Calculations on Cu2RhCo4Ni (P4/mmm) (on the lattice of Ir2RhCo4Ni) with LDA (VWN) yield a mean density of states in a window of roughly ±0.2 eV centred on EF of 1.556 states/eV per atom, a spin polarization near the Fermi level of -72.07 % and a largest local magnetic moment (spin contribution) of 1.697 μ_B.
Calculations on BeCd2SeTe2 (Imm2) with HSE06 hybrid DFT yield a calculated band gap Eg of 1.77 eV.